DFT results

| Crystal | Symmetry | Case | Functional | Result |
|---|---|---|---|---|
| CdRh2Co | Fm-3m | - | r2SCAN | energy of formation 0.05 eV per atom |
| In2BeMg3Li2Te8 | C2 | - | the study of doping limits (r2SCAN+rVV10, against HSE06's band edges) | p-type doping limit above the valence-band top 1.01 eV; n-type doping limit below the conduction-band bottom 1.07 eV; lower doping limit 1.01 eV |
| NbCo6Te3 | P63/m | - | r2SCAN, with faces that a learned potential relaxed and DFT didn't | formation energy of a 5 nm particle, from slabs that a learned potential relaxed and DFT didn't 0.177 eV per atom |
| Ta3PbC2S2 | P63/mmc | (0001) surface | r2SCAN | work function 3.49 eV |